Simulation summary

Q: What does r2SCAN+SOC give for ScNaFr₂Br₂Cl₄ (I4/mmm, #139)?
A: The orientationally averaged effective hole mass (harmonic average) is 1.606 mₑ.

Task: estimate the HSE06 result for NiPdF₆ (R-3, #148) (shear strain of +0.75% between the [0001] and [11-20] directions).
Answer: nearest-neighbor distance averaged over all atoms 1.916 Å, minimum first-shell coordination distance d_min of Pd 1.904 Å and longest Pd bond length in the first coordination shell 1.906 Å